Simulation summary

DFT-r2SCAN gives Lu3PS3 (Pmmm) a shear modulus of 48 GPa and a Young's modulus of elasticity of 118 GPa.
DFT-PBE gives EuIr2B2 (Fddd) a shear modulus of 62.2 GPa and a Young's modulus of elasticity of 167 GPa.
r2SCAN+rVV10 gives potassium blue bronze (K3Mo10O30) a shear modulus of 40 GPa and a Young's modulus of elasticity of 98 GPa.
DFT-r2SCAN predicts that ScIrAl (P-62m) has a shear modulus of 32 GPa and a Young's modulus of elasticity of 89 GPa.
DFT-r2SCAN gives SrAu2F8 (I422) a shear modulus of 13 GPa and a Young's modulus of elasticity of 34 GPa.
r2SCAN+rVV10 predicts that NiTiAs2O6 (R3) has a shear modulus of 29 GPa and a Young's modulus of elasticity of 73 GPa.
DFT-r2SCAN gives Li2EuCd (Fm-3m) a shear modulus of 6 GPa and a Young's modulus of elasticity of 16 GPa.
r2SCAN+rVV10 predicts that PaOF3 (Cmcm) has a shear modulus of 28 GPa and a Young's modulus of elasticity of 71 GPa.
DFT-r2SCAN predicts that SrNi2Si2 (I4/mmm) (no spin) has a shear modulus of 50 GPa and a Young's modulus of elasticity of 121 GPa.
DFT-PBE gives VS (I4_1md) a shear modulus of 109.6 GPa and a Young's modulus of elasticity of 270 GPa.
DFT-r2SCAN predicts that TaMoC (Pna2_1) (no spin) has a shear modulus of 154 GPa and a Young's modulus of elasticity of 393 GPa.
DFT-r2SCAN gives YPd3Si2 (Imma) a shear modulus of 59 GPa and a Young's modulus of elasticity of 157 GPa.
DFT-r2SCAN gives Na2ZnSe2 (Ibam) a shear modulus of 12.8 GPa and a Young's modulus of elasticity of 34 GPa.
r2SCAN+rVV10 predicts that CsSnI3 (Pnma) has a shear modulus of 7 GPa and a Young's modulus of elasticity of 19 GPa.
DFT-PBE predicts that Sc6Co2Sn (Immm) has a shear modulus of 38 GPa and a Young's modulus of elasticity of 98 GPa.
r2SCAN+rVV10 predicts that Cs2HgGeTe4 (I-42m) has a shear modulus of 9.3 GPa and a Young's modulus of elasticity of 24.1 GPa.